- monoclinic ZrO2, C–Ca complex (C_O–Ca_Zr), charge -2, on the O site with 3 Zr at 2.05 to 2.16 Å, atom: O with 2 Zr at 1.98 to 2.11 Å and 1 Ca at 2.22 Å, 2.2 Å from the defect: r2SCAN Bader charge of O (ground state) -1.31 e, change in the Bader charge of O (from the perfect crystal) -0.01 e
- bare monoclinic HfO2(001), surface O atom (bonded to Hf, and to Ge of the adsorbate; 0.6 Å above the adsorbate-free surface's top heavy atom) beside reacted GeH4 (split into GeH3 (on O) and H (on Hf)), coverage 0.95 per nm²: r²SCAN on r²SCAN+rVV10 geometries (remark: the surface is metastable, as it has a lower form; other products may be lower) Bader charge of O (ground state) -1.28 e, Bader charge of O (with the core hole, counting its charge) -0.75 e